Computed values

The etch step (*Si)2(*SiH)CH + HCl(g) → (*Si)(*SiH)CH2 + *SiCl (HCl breaking the C-Si back bond; C in place of the reacting Si atom) on (100) silicon with a 2×1 dimer reconstruction and every dimer atom singly H-terminated (1.18 nm² surface cell) was studied in rev-vdW-DF2//r2SCAN+rVV10 (remark: r2SCAN+rVV10 missed its lab check on barriers), where its activation barrier (from the adsorbed state) equals 1.22 eV, its transition-state energy (relative to the separated reactants) equals 0.98 eV, its reverse barrier equals 1.27 eV and its overall barrier (largest rise from any state to a later one) equals 1.22 eV.
The reaction O-H* + HfCl4 → O-HfCl3* + HCl on α-cristobalite SiO2(101) slab terminated by single silanols at a coverage of 4.9 nm⁻² (1.63 nm² supercell) was studied in rev-vdW-DF2//r2SCAN+rVV10 (remark: r2SCAN+rVV10 missed its lab check on barriers; a higher saddle may lie on the way), where its activation barrier (from the adsorbed state) equals 0.30 eV and its transition-state energy (relative to the separated reactants) equals -0.62 eV.